Task: estimate the PBEsol result for Ge₂Sn₄Se₅Te (P3m1, #156).
Answer: ΔE_f -0.35 eV/atom

Task: estimate the rev-vdW-DF2 result for Ge₃Pb₆C (R3m, #160) (remark: doubtful: it includes the strain energy of another functional's geometry).
Answer: ΔE_f 0.62 eV/atom

Q: What does r²SCAN+D3(BJ) give for CuYS₂ (Pnma, #62) (remark: doubtful: it includes the strain energy of another functional's geometry)?
A: The ΔE_f is -1.62 eV/atom.

Q: What does SCAN give for HfSn₃SSe₇ (P3m1, #156) (remark: doubtful: it includes the strain energy of another functional's geometry)?
A: The ΔE_f is -0.63 eV/atom.